DFT results

[PBEsol] intermetallic MnCoNi₆ (space group P4/mmm, #123): lattice parameter along the a axis = 3.484 Å, c-axis length = 7.007 Å
[PBEsol] In₄AlAs₄Sb (space group Cm, #8): lattice parameter along the a axis = 7.487 Å, length of lattice vector b = 4.323 Å, c-axis length = 17.75 Å
[PBEsol] InGaSSe, 2D slab: lattice parameter along the a axis = 3.776 Å, geometric thickness (center to center of the outermost atoms) = 5.019 Å
[PBE+D3(BJ)] ZrTe₂ (zirconium telluride) (space group P-3m1, #164), substitutional Bi on the Te site, biaxial ε∥ = -0.75% on (0001), doping level 1/18: lattice parameter along the a axis = 3.846 Å, c-axis length = 6.575 Å, ⟨dNN⟩ (dopant site, 3-fold coordination) = 3.015 Å, volume change per atom = 0.136 %